Simulation summary

Al₂CuRuNi₂ (P-4m2, tetragonal) | MACE-MPA-0 (machine-learned potential) | average volume per atom 15.4 A^3/atom